Calculated properties

The etch step (*Si)SiH2(OH) + HF(g) + H2O(g) → *SiH + H2O(g) + SiH2F(OH)(g) (HF breaking the last Si-Si back bond, with H2O as the proton's relay) on mono-H-terminated Si(111), one H per top-layer Si (surface area of 1.15 nm² per cell) was studied in rev-vdW-DF2//r2SCAN+rVV10 (remark: r2SCAN+rVV10 missed its lab check on barriers), where its activation barrier (from the adsorbed state) equals 1.25 eV, its transition-state energy (relative to the separated reactants) equals 0.35 eV and its reverse barrier (from the adsorbed products) equals 1.90 eV.
Within RPBE//r2SCAN+rVV10, the reaction O-HfBr3* + NH3 → O-HfBr2(NH2)* + HBr (co-reactant's ligand exchange; following O-H* + HfBr4 → O-HfBr3* + HBr; the grafted Hf is bonded to one O and one OH of the surface) on α-cristobalite SiO2(101) with 4.9 Q3 silanols (single Si-OH) per nm² (A = 1.63 nm² per surface cell) (remark: r2SCAN+rVV10 missed its lab check on barriers) is found to have an activation barrier (from the adsorbed state) of 1.84 eV, a transition-state energy (relative to the separated reactants) of 1.11 eV, a reverse barrier (from the adsorbed products) of 0.47 eV and an overall barrier (largest rise from any state to a later one, desorption included) of 1.84 eV.
The reaction GeH3* → GeH* + H2(g) (elimination from an adsorbed fragment; the group's H leaves with one of its own H atoms) at two bonded surface atoms (Ge-GeH3 and Ge-H) on otherwise H-terminated Si(110) (A = 1.25 nm² per surface cell) was studied in HSE06-D3(BJ)//r2SCAN+rVV10 (remark: not checked against measurements; a higher saddle may lie on the way; the saddle covers only part of the step; the surface rearranged as it relaxed), where its activation barrier equals 1.79 eV and its reverse barrier (from the adsorbed products) equals 0.39 eV.